InGaZnO4 (amorphous, quench rate = 270 K/ps), O atom (of a hydroxyl; neighbours Zn at 2.08 Å (which has 5 O), Zn at 2.11 Å (4 O), In at 2.19 Å (5 O); H at 0.975 Å; 0.98 Å from the defect) at interstitial H (charge +1; as a hydroxyl; nearest metals Zn at 2.5 Å, Zn at 2.5 Å, In at 2.7 Å, Ga at 3.0 Å and Ga at 3.0 Å) / LAK with a full core hole on r2SCAN geometries (remark: such values missed their lab check; a learned potential made the glass) / ΔE_onset (O K-edge XAS, relative to the same atom without the defect) 2.47 eV / shift in the center of gravity of the O K-edge absorption relative to the same atom without the defect 0.65 eV